Computed values

## manganese beryllium zinc oxide MnBeZn2O4 (I-42m)
CAM-B3LYP results
net magnetic moment: 0.6 μB per atom